Computed values

Compound  Symmetry  Case  Functional  Remark  Result
N₂H₄/Pt(111)  -  -  rev-vdW-DF2  -  ΔZPE_ads 0.09 eV; q_Bader(ads) 0.35 e; adsorbate-induced work function change, one adsorbate per 1.29 nm² -0.67 eV; highest harmonic wavenumber of the adsorbate 3385 cm-1
amorphous InZnO_x (In/Zn = 1/5)  -  O atom (bonded to 4 Zn; 3.88 Å from the defect) at interstitial H (charge -1; as a hydroxyl; nearest metals Zn at 2.3 Å, Zn at 2.3 Å, In at 2.5 Å, Zn at 2.6 Å and Zn at 2.6 Å)  HSE06 on r2SCAN geometries  such values missed their lab check; a learned potential made the glass; it may ionize in a larger cell; metals trap two of the electrons, and in HSE06 such forms are almost never as stable as charge +1; includes a lasting rearrangement of the glass  ¹⁷O quadrupole coupling constant (C_Q) 2.93 MHz
Si(100)-(2×1):H (one H on each dimer atom) after adsorbing 5.1 HCl per nm²  -  cell area 1.18 nm²  r2SCAN+rVV10  a rebuilt layer, which a real surface needn't reach  mean Bader charge before the modification, lifted surface Si bonded to 3 Cl of the added atoms 0.68 e; final mean Bader charge on lifted surface Si with 3 bonds to added Cl 1.87 e; mean Si–Si back-bond length before modification (intact bonds, lifted surface Si bonded to 3 added Cl) 2.408 angstrom; ⟨d_Si–Si⟩ of intact back bonds on the modified surface (lifted surface Si bearing 3 added Cl) 2.339 angstrom
bixbyite In₂O₃  -  In vacancy, charge 0, spin 1/2, on the In site with 6 O at a mean 2.19 Å, about C2 symmetry, nucleus: In with 5 O at 2.09 to 2.19 Å, 2.51 Å from the atom with the most spin, mean of 2 alike  PBEsol on HSE06 geometries  -  ¹¹⁵In nuclear quadrupole coupling constant 276 MHz; Voronoi spin population of the atom -0.001 electrons
isolated neutral Cl–I atom pair  -  most stable electronic state found, E = 0 for the dissociated atoms  scalar-relativistic LDA  not checked against measurements  energy relative to the separated atoms at R = 0.6 Å 950.1 eV; energy relative to the separated atoms at R = 0.7 Å 569.2 eV; energy relative to the separated atoms at R = 0.8 Å 358.9 eV; energy relative to the separated atoms at R = 0.9 Å 238.2 eV; energy relative to the separated atoms at R = 1 Å 160.5 eV; energy relative to the separated atoms at R = 1.1 Å 108.7 eV
T-phase (P42/nmc) ZrO₂ (112) film with 12 layers of metal ions and vacuum on both sides  -  indices based on a 3.6 × 3.6 × 5.2 Å unit cell, bare surfaces  r2SCAN+rVV10  not checked against measurements; the k-mesh can miss a band edge  IP (average of both sides) 6.33 eV; χ (mean of both faces) 2.40 eV; computed band-gap energy (counting any surface states) 3.93 eV
W(110) (clean surface)  -  reaction HfI4 → HfI3* + I* at a full inhibitor layer of ethanol (bound by EtOH → C2H5O* + ½ H2; 6.7 per nm²), less one molecule per cell,, supercell area of 1.48 nm²  r2SCAN+rVV10  not checked against measurements; a lower path may exist; from a constrained structure, not a true saddle; the inhibitors move aside, over an unknown barrier; the reference layer relaxed to a lower form; the top may be a constrained point on the way into the layer  ΔETS (vs. separated reactants) -0.52 eV; ΔETS, inhibited minus uninhibited surface, each at its best site 4.68 eV
AlN  -  Mg dopant on an Al site, charge state -1, free-carrier scattering neglected, defect concentration 1 × 10²⁰ cm⁻³, directionally averaged  PBEsol (partly with r2SCAN force constants) + T-matrix and Boltzmann transport  the same calculation in r2SCAN missed its lab check on dopants that give free carriers; the defect's scattering is probably a little low  phonon thermal conductivity kph at 300 K for a Casimir length of 20 nm 32.7 W/mK; phonon thermal conductivity kph at 300 K for a Casimir length of 100 nm 81.9 W/mK; phonon thermal conductivity kph at 300 K for a Casimir length of 1000 nm 165 W/mK
gas-phase reaction Cu(NEtMe) → CuH + MeN=CHMe  -  -  PBE0-D3(BJ)  not checked against measurements  one-step enthalpic barrier at 298 K 135.2 kJ/mol; ΔS^‡ for one step at 298 K, 1 bar -3 J/(mol K)
gas-phase dissociative electron attachment e⁻ + IrCp(OH2) → Ir(OH2) + Cp⁻  -  -  r2SCAN-D4//ωB97X-D3(BJ)  not checked against measurements; includes a large, rough spin-orbit shift; a ground state's spin is unsure  Eth (thermochemical, 0 K) 1.77 eV
1T-HfSe₂ monolayer, free-standing, with adjacent upper-face and lower-face Se vacancies at minimum separation and one Li atom  -  saddle-point geometry for through-sheet diffusion  r2SCAN+rVV10  -  distance from the sheet's mid-plane 0.00 angstrom; QB(Li) 0.89 e; shortest Li–Hf interatomic distance 2.90 angstrom; distortion energy of the sheet 0.86 eV
dissociation of rearranged CHF₂O⁺ into COF₂ and H⁺ in the gas phase  -  parent molecule: difluoromethoxy radical  ωB97M-V//ωB97X-D3(BJ)  not checked against measurements  dissociation energy D_0 6.35 eV
a-In–Ga–Zn–O with cation ratio In:Ga:Zn = 1:1:2  -  Zn atom (bonded to 4 O; 3.91 Å from the defect) at an O vacancy holding one H (charge +1; as H on metal; the missing O was bonded to 1 In, 1 Ga and 2 Zn; nearest metals Zn at 1.9 Å, Ga at 1.9 Å, In at 2.2 Å, Zn at 2.4 Å and In at 3.4 Å)  LAK on r2SCAN geometries  such values missed their lab check; a learned potential made the glass  ⁶⁷Zn quadrupolar coupling constant C_Q 17.7 MHz
bare anatase TiO2(101)  -  top Ti atom (originally bonded to 5 O) carrying 3 Me2amd (the surface has 3 H on its O atoms; Me2amd = N,N'-dimethylacetamidinate), 1.55 nm² cell  r2SCAN+rVV10  a state may be metastable  Bader charge of the Ti atom 2.24 e; sum of the Bader charges of the ligands -1.40 e; Δz of the Ti atom (positive outward) 2.96 angstrom; minimum bond length of the Ti atom to the surface 1.95 angstrom; number of bonds still linking the Ti atom to the surface 1
a-In–Ga–Zn–O with cation ratio In:Ga:Zn = 2:1:2  -  O atom (neighbours Ga at 1.93 Å (which has 5 O), Zn at 1.98 Å (5 O), Zn at 2.00 Å (4 O), In at 2.13 Å (6 O)), quenched, defect-free, sample ID 2, 1 eV broadening applied, energy calibrant: measured ZnO peak  r2SCAN with half a core hole  not checked against measurements; a learned potential made the glass  absolute height of the 1st of 3 peaks in the oxygen K-edge absorption spectrum 1.12 Mb; peak absorption cross section at the oxygen K edge (2nd peak out of 3) 0.91 Mb; O K-edge XAS peak height (absolute cross section, 3rd of 3 peaks) 0.90 Mb
ZrPd2  I4/mmm  r2SCAN structure  r2SCAN  the lattice has imaginary phonons at 295 K in one or more functionals  ballistic-limit conductance per cross-sectional area, current crossing the (001) plane 0.442 ×10¹⁵ S/m²; ballistic-limit conductance per cross-sectional area, current crossing the (100) plane 0.672 ×10¹⁵ S/m²; ballistic-limit conductance per cross-sectional area, current crossing the (110) plane 0.670 ×10¹⁵ S/m²; ballistic-limit conductance per cross-sectional area, current crossing the (101) plane 0.639 ×10¹⁵ S/m²; ballistic-limit conductance per cross-sectional area, current crossing the (111) plane 0.656 ×10¹⁵ S/m²
gaseous GeMe3(OSiMe3)  -  name: trimethyl(trimethylsiloxy)germane  binary-encounter-Bethe (BEB) theory on Hartree-Fock orbitals with an ωB97M-V threshold  not checked against measurements  Maxwellian-averaged ionization rate coefficient at an electron temperature of 2 eV 3.9e-16 m³/s; Maxwellian-averaged ionization rate coefficient at an electron temperature of 3 eV 3.7e-15 m³/s; Maxwellian-averaged ionization rate coefficient at an electron temperature of 5 eV 2.8e-14 m³/s; Maxwellian-averaged ionization rate coefficient at an electron temperature of 10 eV 1.6e-13 m³/s
substitutional Cl (Ni site) at the (110) twin boundary of NiSi in the MnP structure  -  2.94 at/nm² of solute  LAK + Landauer transport  the same calculation in r2SCAN missed its lab check on pure metals' clean boundaries; the solute changed the boundary's structure  solute-induced increase in specific grain boundary resistance 0.8 fΩ m²; area-specific resistance 1.99 fΩ m²; ⟨R⟩, average electron reflection probability 54.4 %; Landauer conductance per unit area 0.2735 ×10¹⁵ S/m²
polar orthorhombic (Pca21) ZrO2 with Sc on 6.25% of the cation sites and compensating vacancies on 1.56% of the O sites  -  (001) film at -1% biaxial strain, one quasi-random Zr30Sc2O63 cell, uniform polarization reversal with oxygen crossing the cation planes, through Pbcm  PBEsol  the same calculation in r2SCAN+rVV10 missed its lab check; real films switch at far lower fields  intrinsic coercive field from max. dE/dP along the path, forward switching 15.6 MV/cm; Ec (intrinsic, max. path slope, backward) 16.3 MV/cm
Ru(0001) (clean surface)  -  (cyclopentadienyl)tris(dimethylamido)hafnium adsorbed on a full inhibitor layer of butanoic acid (bound by nPrCOOH → C4H7O2* + ½ H2; 6.3 per nm²), less one molecule per cell,, supercell area of 1.57 nm²  r2SCAN+rVV10  not checked against measurements  non-dissociative adsorption energy (negative if bound) -0.67 eV
gaseous TaCl5(SMe2)  -  name: pentachloro(dimethyl sulfide)tantalum  ωB97X-D3(BJ)  -  shortest distance from the central tantalum atom to a ligand chlorine atom 2.268 angstrom; longest Ta–Cl distance from the central atom to a ligand 2.339 angstrom; Ta–S separation 2.695 angstrom; smallest angle between two Ta–Cl bonds at the same Ta atom 89 °; largest ∠Cl–Ta–Cl 166 °; minimum bond angle θ(Cl–Ta–S) 83 °
the reaction Zr(Cp)* → Zr(cyclo[CCHCHCHCH])* + H* on Si-terminated ZrSi2(021) (axes c < a < b)  -  -  harmonic transition-state theory on RPBE//rev-vdW-DF2  -  log10 of the forward rate coefficient in s⁻¹ at 200 °C -8.4; log10 of the forward rate coefficient in s⁻¹ at 300 °C -4.8; log10 of the forward rate coefficient in s⁻¹ at 400 °C -2.3; base-10 logarithm of the per-site reverse rate constant in s⁻¹ at 300 °C and unit coverages 1.5
amorphous WO₃ surface bearing 4.1 OH groups per square nanometer, a model of the native oxide on W metal  -  reaction MoO2Br2 → MoO2Br* + Br*, supercell area of 1.46 nm²  optB88-vdW//r2SCAN+rVV10  r2SCAN+rVV10 missed its lab check on barriers; a lower path may exist; a structure isn't fully relaxed; one patch of a glass that a learned potential made; the saddle may be that of another motion  activation barrier from the adsorbed state 0.37 eV; ΔETS (vs. separated reactants) -0.46 eV
C54 TiSi2(001) / 4 atomic planes of rock-salt TiN(001) / C54 TiSi2(001) junction  -  bottom crystal first, 5:12:5 matched surface cells, up to 3.9% strain, close-packed rows rotated 15° in the second crystal and 15° from those in the third, indexed with a < b < c  r2SCAN  an idealized interface  d_interlayer (TiN/top TiSi₂) 2.48 angstrom; shortest N–Si interatomic distance at the upper TiSi₂/TiN interface 2.88 angstrom; shortest N–Ti interatomic distance at the upper TiSi₂/TiN interface 2.11 angstrom; shortest Ti–Si interatomic distance at the upper TiSi₂/TiN interface 2.60 angstrom; shortest Ti-Ti distance (between the TiN and the upper TiSi2) 2.73 Å
gaseous AlBr3(PMe3)  -  name: tribromo(trimethylphosphine)aluminium  ωB97X-D3(BJ)  -  zero point energy (ZPE) 3.251 eV
AlMe3 adsorbed on bare α-MoO3(010)  -  adsorbed as the whole molecule, 0.77 per square nanometre  HSE06-D3//r2SCAN+rVV10  not checked against measurements; the gap nearly closes, so it's sensitive to the cell and method; at best metastable, as a reacted form is lower in r2SCAN+rVV10  E_ads (vs. ½ Al2Me6) -0.15 eV
the second transition state in the aqueous cleavage of the Si-Si bond of SiH2(OH)-Si(SiH3)(GeH3)2 (a cluster model of SiGe) by HF2⁻  -  3 further explicit waters, etchant at 1 mol/L, associative path; at this point: Si-Si breaks  B3LYP-D4/C-PCM  -  Si–Si distance to the leaving group 2.681 angstrom; abs(ν_imag) 68 cm-1
extra Co atom in FSG dielectric (SiOF) (7% F)  -  charge: 0, configurational average over supercells  r2SCAN+rVV10 on r2SCAN geometries  not checked against measurements; the glass is a bond-switching model  diffusion barrier for 10 Å of travel starting at the global-minimum site 1.08 eV
GaAs(100)-(2×2), ending in As-S pairs  -  band of the As-S stretch of S bonded to As and two Ga (mixed with the symmetric Ga-S stretch of S bonded to As and two Ga; one mode per cell), simulation cell of 1.3 nm²  PBEsol  not checked against measurements; rough, from few k-points  IR band intensity per simulation cell (sum over both field directions parallel to the surface) 2.5 km/mol
Ti(NH₂)F₂* → Ti(NH₂)F* + F* on N/Ti-terminated TiN(100)  -  -  harmonic transition-state theory on RPBE//rev-vdW-DF2  -  log10 of the forward rate coefficient in s⁻¹ at 200 °C -2.2; log10 of the forward rate coefficient in s⁻¹ at 300 °C 0.4; log10 of the forward rate coefficient in s⁻¹ at 400 °C 2.2; base-10 logarithm of the per-site reverse rate constant in s⁻¹ at 300 °C and unit coverages 4.9
melt-quenched amorphous InGaZnO₄ (quench rate 270 K/ps)  -  O atom (bonded to 2 In and 2 Ga; 3.80 Å from the defect) at interstitial H (charge +1; as a hydroxyl; nearest metals Zn at 2.4 Å, Zn at 2.5 Å, Zn at 2.6 Å, Ga at 2.6 Å and In at 2.6 Å)  LAK on r2SCAN geometries  such values missed their lab check; a learned potential made the glass  ¹⁷O quadrupole coupling constant (C_Q) 3.09 MHz
gas-phase protolysis Rh(EtCp)(CO)2 + HI → RhI(CO)2 + EtCpH  -  EtCpH: 1-ethylcyclopentadiene  ωB97X-D3(BJ)  -  entropy of activation at 298 K and 1 bar (singlet pathway, from separated reactants) -150.5 J/(mol K); zero-point energy correction to the activation enthalpy from separated reactants (singlet pathway) -1.2 kJ/mol